Computed values

diamond-cubic Ge (Fd-3m), Ta on Ge's site, at the measured lattice, charge -1, spin 1, about Td symmetry, nucleus: Ge with 4 Ge at 2.44 to 2.45 Å, 6.19 Å from the atom with the most spin, mean of 12 alike / HSE06 (remark: the isotropic part lacks core polarization) / a_iso(⁷³Ge): -0.39 MHz / uniaxial part (A∥ − A_iso)/2 of the Ge-73 hyperfine tensor: -0.07 MHz
alpha-quartz GeO2 (P3121, trigonal), hafnium-hafnium pair (HfGe–HfGe), charge +1, spin 1/2, about C1 symmetry, nucleus: Ge with 4 O at 1.72 to 1.75 Å, 3.68 Å from the atom with the most spin / r2SCAN on HSE06 geometries (remark: a lower, rearranged state exists; the isotropic part lacks core polarization) / a_iso(⁷³Ge): 3.48 MHz / uniaxial part (A∥ − A_iso)/2 of the Ge-73 hyperfine tensor: -0.09 MHz